At the scalar-relativistic Hartree-Fock level, an isolated neutral Cu–Rh atom pair (lowest electronic state found, classical scattering by the repulsive part of the potential, by centre-of-mass energy) (remark: not checked against measurements) shows a transport cross section at 100 eV of 4.05 Å², a transport cross section at 300 eV of 2.53 Å², a transport cross section at 1000 eV of 1.40 Å² and a transport cross section at 3000 eV of 0.772 Å².

According to ωB97M-V/SMD//B3LYP-D4, the aqueous cleavage of the Ti-N bond of Ti(NH2)3-NHTi(NH2)3 (a cluster model of a nitrogen-rich nitride of Ti) by F⁻ (3 further explicit waters, etchant at 1 mol/L, a path on which the metal first binds the new group) (remark: this method missed its lab check; no saddle was found, so a constrained structure stands in for it; includes the metal's uptake of water; the metal may hold too few waters; forms with a further bridge, which can be much lower, were left out) has a relative free energy of TS2 at 25 °C (Ti-N cleavage, separated reactants taken as zero) of -265.4 kJ mol⁻¹.

According to DFT-r2SCAN, the (010) 180° domain wall in orthorhombic Pca21 HfO2 (with the tetragonal pattern kept and the polar layers in register, strained across the polar axis by +3% along a and 0% along b) (remark: not checked against measurements) has a domain-wall energy of 278.5 mJ/m², a barrier for the whole wall to move one step, with oxygen staying in its cation tetrahedron of 125.8 mJ/m² and a change in polarization across the wall, with oxygen staying in its cation tetrahedron of 87.3 μC cm⁻².

At the rev-vdW-DF2//r²SCAN+rVV10 level, the reaction H(g) → H(surface) on initially bare Ru(0001), after adsorbing 5.3 H per nm² (0.76 nm² cell) (remark: r2SCAN+rVV10 missed its lab check) shows an integral reaction energy at this coverage, averaged from zero coverage of -3.03 eV.

At the transition-state theory on HSE06-D3(BJ)//r²SCAN+rVV10 level, the reaction MoO2Br* + H2 → MoHOBr(OH)* on model SiOCH (amorphous SiO2, methylated, Si-CH3: 2.8/nm², OH: 1.4/nm²) after the step MoO2Br2 + O-H* → O-MoO2Br* + HBr (1.45 nm² cell, gas at 10 Pa) (remark: not checked against measurements; one patch of a glass that a learned potential made; the slab may have a lower form; with estimated vibrations) shows a base-10 logarithm of the unimolecular rate constant from the adsorbed state in s⁻¹ at 250 °C of -5.2.

According to RPBE + Boltzmann transport with electron-phonon scattering, B33 HfPt (axes a < c < b) (remark: the same calculation in r2SCAN missed its lab check; the lattice has imaginary phonons at 295 K in one or more functionals) has a phonon-limited electrical resistivity along a at 295 K of 16.1 uOhm cm, a b-axis phonon-limited resistivity at 295 K of 27.8 uOhm cm, a c-axis phonon-limited resistivity at 295 K of 24.3 uOhm cm, a 295 K lattice-scattering resistivity ρph (harmonic mean over the three principal axes) of 21.5 uOhm cm and an electron mean free path λ at 295 K, from the ρλ product and the phonon-limited resistivity of 7.74 nm.

According to scalar-relativistic Hartree-Fock, an isolated neutral Kr–Lu atom pair (lowest electronic state found, relative to the separate atoms) (remark: not checked against measurements) has a potential energy of interaction with the atoms 2.4 Å apart of 2.019 eV, a potential energy of interaction with the atoms 2.6 Å apart of 1.267 eV, a potential energy of interaction with the atoms 2.8 Å apart of 0.837 eV, a potential energy of interaction with the atoms 3 Å apart of 0.549 eV, a potential energy of interaction with the atoms 3.25 Å apart of 0.331 eV and a potential energy of interaction with the atoms 3.5 Å apart of 0.198 eV.

At the RPBE level, adsorbed Ir cluster of size n = 3 on W(110) (lowest form found, unreacted with the surface) (remark: the same calculation in r2SCAN+rVV10 missed its lab check) shows a cluster binding energy per atom vs. separated adatoms on the surface (positive = bound) of 0.06 eV, an energy cost of splitting off one atom as an isolated adatom of 0.23 eV, a formation energy per atom relative to the bulk metal of -0.52 eV and a cluster binding energy per atom with respect to atoms in vacuum (> 0 if bound) of 7.05 eV.

According to r²SCAN with spin–orbit coupling, C15 LaNi2 in Fd-3m (r2SCAN structure) has a ρ₀λ product (constant mean free path approximation) of 15.9 ×10⁻¹⁶ Ω m².

According to LC-ωPBE-D3(BJ)/SMD//B3LYP-D4, the Si-O bond-breaking step in wet etching of SiO2 (modeled by the Si(OH)3-OSiH3 cluster) by liquid water (4 further explicit waters, in pure water, associative path) (remark: this method missed its lab check) has a free energy of the pre-reaction complex with respect to the isolated reactants at 25 °C of 17.0 kJ mol⁻¹, a ΔG‡(TS1) relative to separated reactants (Si–O formation + 2 H transfers, 25 °C) of 83.2 kJ mol⁻¹, a ΔG(INT1, adduct) at 25 °C relative to separated reactants of 81.7 kJ mol⁻¹, a G(INT2, adduct) − G(separated reactants) at 25 °C of 77.1 kJ mol⁻¹ and a G_rel of the product complex (25 °C, reference: infinitely separated reactants) of 29.9 kJ mol⁻¹.

According to PBE0-D3(BJ) on r²SCAN+rVV10 geometries, the reaction C=C + H2O → C(OH)-CH of one molecule with one C=C bond in C96H54 model of a-C:H at 36 at% H (at one 1.34 Å bond picked as typical, with the attacked C bonded to 1 H and 2 C, and the double bond's other C to 1 H and 2 C at angles of 119° and 121° to the bond) (remark: not checked against measurements; the glass is a bond-switching model) has a pre-reaction complex (PRC) formation energy from the free gas molecule and the empty glass host of 0.11 eV.

At the r²SCAN+rVV10 level, SnCl4 on Si(100)-(2×1) with each dimer atom capped by a single H (coverage 0.85 per nm², intact) (remark: not checked against measurements; at best metastable, as a reacted form is lower in r2SCAN+rVV10) shows an Ead (negative values indicate attraction to the surface) of -0.38 eV.